Computed values

When Ag3P11 (space group Cm) is calculated with r²SCAN, the Bader volume averaged over Ag sites is 21.9 Å³ and the Bader volume averaged over P sites is 20.1 Å³. We ran r²SCAN on monoclinic Dy2Fe2Si2C (space group No. 12) and found that its G-modulus is 79.4 GPa, its Young's modulus is 192 GPa, its Poisson's ratio σ is 0.21, its volumetric mass density is 7.70 g/cm3, its modulus of hydrostatic compression is 109 GPa and its elastic anisotropy (universal index) is 0.44. We ran r²SCAN on tetragonal V5W2Al (space group No. 139) and found that its hyperbolic window width is 0.00 eV and its mean imaginary part of the interband dielectric function from 800 to 2500 nm is 51. We ran r2SCAN+rVV10 on triclinic C24H38N8O8 (space group No. 2) and found that its m*_DOS (electrons) is 9.2 m_0, its effective density of states for electrons at T = 300 K is 7e+20 cm⁻³, its energy separation between the two lowest conduction bands is 1.02 eV, its effective mass of a hole (m*h) is 13 m_0, its effective hole mass for density of states calculations is 8.2 m_0 and its effective valence band density of states (300 K) is 5.9e+20 cm⁻³. When MoMnGe (space group I4/mmm) is calculated with r²SCAN, the molybdenum 4d occupation number per atom is 5.5, the DOS-weighted average of E − EF over occupied Mo 4d states is -2.52 eV, the manganese 3d occupation number per atom is 5.7, the DOS-weighted average of E − EF over occupied Mn 3d states is -2.88 eV, the germanium 4s occupation number per atom is 1.3 and the DOS-weighted average of E − EF over occupied Ge 4s states is -9.92 eV. When hexagonal MgPdAg (space group No. 194) is calculated with r²SCAN, the partial DOS of Pd 4d states at EF per eV and Pd atom is 0.15 and the partial DOS of Ag 4d states at EF per eV and Ag atom is 0.044. We ran r²SCAN on monoclinic Ba2Pt2In3 (space group No. 12) and found that its Bader volume averaged over Ba sites is 28.3 Å³, its Bader volume averaged over Pt sites is 28.6 Å³ and its Bader volume averaged over In sites is 25.3 Å³. When orthorhombic Sr5Nb5O16 (space group No. 31) is calculated with HSE, the calculated electronic band gap is 0.0 eV. We ran r²SCAN on tetragonal Sc4Pb2N (space group No. 139) and found that its D(EF) with spin-orbit interaction is 0.65 per eV per atom. When Ag2In (space group Cmcm) is calculated with r²SCAN, the hyperbolic window width is 0.00 eV and the mean imaginary part of the interband dielectric function from 800 to 2500 nm is 21. We ran r2SCAN + SOC on orthorhombic Rb2LiCdBr5 (space group No. 36) and found that its spin splitting of the valence band is 0.00 meV and its conduction band spin-splitting energy is 0.00 meV. We ran r2SCAN+rVV10 shifted to the HSE06 gap on monoclinic C18H8N4O2 (space group No. 12) and found that its principal index of refraction at λ = 589 nm with vibration direction 29° from c is 1.56, its refractive index at 589 nm for light polarized at 32° to a is 2.15 and its n (E ∥ b, λ = 589 nm) is 2.64. When monoclinic C2H3KN4O4 (space group No. 14) is calculated with r2SCAN+rVV10, the pressure derivative of the band gap is -65.3 meV/GPa, the calculated change in band gap per unit volumetric strain is 1.48 eV, the calculated change in the smallest direct energy gap per unit volumetric strain is 1.29 eV and the modulus of hydrostatic compression is 22.6 GPa. When BaPd6Ge4 (space group P-6m2) is calculated with r²SCAN, the reflectivity for light of wavelength 450 nm is 47 %, the reflectivity for light of wavelength 550 nm is 47 %, the reflectivity for light of wavelength 633 nm is 48 % and the reflectivity for light of wavelength 650 nm is 49 %. When monoclinic RbCuVCl6 (space group No. 5) is calculated with r2SCAN+U+rVV10, the effective mass of holes at an angle of 22° to [10−1] is 6.4 m_0 and the effective mass of holes at an angle of 17° to [101] is 20 m_0. We ran r²SCAN on CsCl-type GdAg and found that its colour parameter L* is 70, its CIELAB a* is 9, its CIE b* is 5 and its chroma C* is 10. When Sc6PdCu5 (space group Cmmm) is calculated with r²SCAN, the imaginary dielectric function ε2 (interband only) at 0.5 eV is 80, the imaginary dielectric function ε2 (interband only) at 0.75 eV is 28, the imaginary dielectric function ε2 (interband only) at 1 eV is 13, the imaginary dielectric function ε2 (interband only) at 1.25 eV is 7.1, the imaginary dielectric function ε2 (interband only) at 1.5 eV is 6.1 and the imaginary dielectric function ε2 (interband only) at 2 eV is 6.3. Experiment gives PtBr4 (Pbca) a cohesive energy of 2.43 eV per atom (heats of formation). Experiment gives PtBr4 (orthorhombic, Pbca) a formation enthalpy of -0.33 eV/atom. When PtBr4 (space group P2/c) is calculated with r2SCAN+rVV10, the E above hull is 7 meV per atom, the atomisation energy per atom is 2.72 eV atom⁻¹, the volumetric mass density is 6.22 g/cm3 and the formation energy per atom including spin-orbit coupling is -0.307 eV atom⁻¹. When monoclinic GaAlO3 (space group C2/m) is calculated with r²SCAN, the Bader volume averaged over Ga sites is 8.2 Å³, the Bader volume averaged over Al sites is 3.3 Å³ and the Bader volume averaged over O sites is 12.6 Å³. We ran r²SCAN on tetragonal ordered Ba0.5Sr1.5Mg (space group No. 123) and found that its Bader volume averaged over Ba sites is 55.8 Å³, its Bader volume averaged over Sr sites is 34.8 Å³ and its Bader volume averaged over Mg sites is 55.1 Å³. We ran r²SCAN on Ir4InSb12 (space group Im-3) and found that its iridium 5d occupation number per atom is 8.1, its DOS-weighted average of E − EF over occupied Ir 5d states is -3.69 eV, its indium 5s occupation number per atom is 1.7, its DOS-weighted average of E − EF over occupied In 5s states is -4.61 eV, its indium 5p occupation number per atom is 1.3 and its antimony 5s occupation number per atom is 1.7. When CaScBO4 (space group P21/m) is calculated with r²SCAN, the me* is 1.40 m_0. When C13H15NO4 (space group P-1) is calculated with HSE, the calculated lowest direct bandgap is 3.89 eV and the bandgap calculated with spin–orbit coupling (SOC) is 3.81 eV. We ran r²SCAN on Sc6SbSe5 (space group C2/m) and found that its DOS at EF is 0.55 per eV per atom.